First-principles data

Q: What does r²SCAN+rVV10 shifted to the HSE06 gap give for KPb2YBr8 (P2/m)?
A: The long-wavelength limit of the optical refractive index n∞ is 1.98, the electronic part of the relative permittivity (εel) is 3.92, the RI at 589 nm is 2.06, the double refraction at long wavelengths is 0.047, the birefringence at a wavelength of 589 nm is 0.052 and the νd is 18.

Task: estimate the DFT-r2SCAN result for TaNb2Sn (No. 123).
Answer: reflectance at a wavelength of 450 nm 55 %, reflectance at a wavelength of 550 nm 54 %, reflectance at a wavelength of 633 nm 55 % and reflectance at a wavelength of 650 nm 55 %

Q: What does r²SCAN+rVV10 give for CaMgBi2 (No. 129)?
A: The calculated band gap is 0.0 eV.

Q: What does DFT-r2SCAN give for NaMnO4 (No. 14)?
A: The electron occupation of the 3d subshell per manganese atom is 4.7, the mean energy of the filled manganese 3d states measured from the valence band edge is -4.17 eV, the electron occupation of the 2p subshell per oxygen atom is 4.6 and the mean energy of the filled oxygen 2p states measured from the valence band edge is -1.98 eV.

Q: What does DFT-r2SCAN give for Au4InAl (No. 12)?
A: The formation energy is -0.2 eV atom⁻¹.

Q: What does DFT-HSE06 give for LaWO4Cl (Pnma)?
A: The calculated band gap is 4.7 eV.

Q: What does DFT-r2SCAN give for Sc2SeS (No. 166)?
A: The bulk modulus B0 is 96 GPa.

Task: estimate the DFT-r2SCAN result for the 119Sn Mössbauer resonance in Fe3Sn2S2 (No. 166).
Answer: site-averaged isomer shift δIS (CaSnO3 or SnO2 reference) 2.43 mm/s